r2SCAN+U+rVV10 gives Re2MnNi4As4TeO26 (P3) a calculated density of 5.96 g/cm³. r2SCAN predicts that Ga2Zn2O5 (Cmcm) has a calculated density of 5.81 g/cm³ and an atomisation energy per atom of 4.36 eV atom⁻¹. r2SCAN predicts that MgZr3N4 (P63/mmc) has a calculated density of 6.25 g/cm³, an energy above the convex hull of competing phases of 25 meV atom⁻¹, an atomisation energy per atom of 6.53 eV atom⁻¹ and a density of states at the Fermi energy of 0.10 per eV per atom. r2SCAN predicts that Ti5Sb6 (P-31c) has a shear modulus of elasticity of 46 GPa and a Young's modulus (Y) of 114 GPa. r2SCAN+U+rVV10 predicts that CoHPO3·H2O (Pnma) has a shear modulus of elasticity of 16 GPa and a Young's modulus (Y) of 42 GPa. HSE06 predicts that Mo2TaO6 (P42/mnm) has a calculated band gap of 0.91 eV. r2SCAN predicts that Al3La6LiSe14 (P3) has a shear modulus of elasticity of 24 GPa and a Young's modulus (Y) of 62 GPa. r2SCAN predicts that NiCaGe (P21/c) has a shear modulus of elasticity of 29 GPa and a Young's modulus (Y) of 76 GPa. r2SCAN+rVV10 gives KBa7Fe3GeS16 (Pm) (remark: the magnetic order is undecided) a maximum atomic magnetic moment μ_max of 2.98 μ_B, a saturation magnetization of 0.06 T, an unsigned degree of spin polarisation at EF of 5 % and an energy by which FM order is favored over the best competing order of -16 meV per magnetic atom. r2SCAN+U gives GeV2O6H2 (Pnma) a calculated band gap of 1.60 eV. r2SCAN predicts that RuNiAc (Imma) has a shear modulus of elasticity of 29 GPa and a Young's modulus (Y) of 81 GPa. HSE06 predicts that AlMg2CaSrLiN4 (P21/m) has a calculated band gap of 3.29 eV. a hydrogen-like model (on r2SCAN+rVV10's band mass) gives substitutional copper on the germanium site in GeMo2Te4Cl2 (P-3m1) (remark: a hydrogen-like estimate) an EA − EV for Cu of 0.09 eV and a depth of the deepest CTL from the closest band edge of 0.09 eV. r2SCAN gives the (301) surface of Rb2BaAu4 (I-42d) a surface energy of 0.28 J/m2. r2SCAN+U predicts that the (011) surface of CoVO4 (Cmcm) (on: anion) has an adsorption energy of atomic hydrogen on a surface anion of -1.74 eV. r2SCAN gives the (110) face of technetium mononitride (TcN) (Pm-3m) a work function Φ of 4.27 eV.